Calculated properties

| formula | symmetry | case | method | remark | result |
|---|---|---|---|---|---|
| ordered SnS$_{1.5}$Se$_{0.5}$ | Cm | +1.2% biaxial strain in the (100) plane | PBE+D3(BJ) | - | energy relative to the unstrained cell 2.767 meV/atom; mean in-plane stress, positive in tension 1.584 GPa |
| ordered BaZr$_{0.5}$Ti$_{0.5}$O$_3$ | P4/mmm | +3% uniaxial strain along [110] | rigid-ion Morse (force field) | - | energy relative to the unstrained cell 9.096 meV/atom; uniaxial stress, positive in tension 6.941 GPa |
| Ba1 I1 P1 | Cc | +1.6% biaxial strain in the (010) plane | PBE | - | energy relative to the unstrained cell 2.419 meV/atom; mean in-plane stress, positive in tension 0.655 GPa |
| SnTe2 | Fd-3m | -3% biaxial strain in the (001) plane | LDA | doubtful | energy relative to the unstrained cell 7.791 meV/atom |
| YScSi2O7 | C2 | +1% uniaxial strain along [100] | PBE+D3(BJ)-ATM | - | energy relative to the unstrained cell 0.833 meV/atom; uniaxial stress, positive in tension 2.219 GPa |
| MnFeGa4O8 | F-43m | -3.6% uniaxial strain along [110], other dimensions held | PET-OMat-S (machine-learned potential) | not the ground state | energy relative to the unstrained cell 12.47 meV/atom; uniaxial stress, positive in tension -10.14 GPa |
| ordered AlP$_{0.5}$Sb$_{0.5}$ | R3m | +1.2% shear strain between [1-100] and [11-20] | PBE | - | energy relative to the unstrained cell 0.435 meV/atom; shear stress 0.461 GPa |
| orthorhombic perovskite KNbO$_3$ | - | -2% uniaxial strain along [100] | LDA | - | energy relative to the unstrained cell 5.834 meV/atom; uniaxial stress, positive in tension -7.261 GPa |
| wurtzite ZnO | - | +2% uniaxial strain along [11-20], other dimensions held | PET-MAD-S 1.6 (machine-learned potential) | - | energy relative to the unstrained cell 2.879 meV/atom; uniaxial stress, positive in tension 3.979 GPa |
| zinc-blende InP | F$\bar{4}$3m | -1% uniaxial strain along [110] | Vashishta (force field) | - | energy relative to the unstrained cell 0.666 meV/atom; uniaxial stress, positive in tension -0.845 GPa |
| C3 Ge3 Si5 Sn1 | P3m1 | -0.5% uniaxial strain along [0001] | PET-MAD-S 1.6 (machine-learned potential) | - | energy relative to the unstrained cell 0.317 meV/atom; uniaxial stress, positive in tension -1.225 GPa |
| ordered Mg$_{0.25}$Zn$_{0.75}$O | Cm | +2.4% biaxial strain in the (100) plane | PBEsol | - | energy relative to the unstrained cell 8.190 meV/atom; mean in-plane stress, positive in tension 4.478 GPa |